DFT results

* Ge3 Ni5 (C2/c, No. 15): r²SCAN, from the Fermi surface ⟨ħω_p⟩ 3.50 eV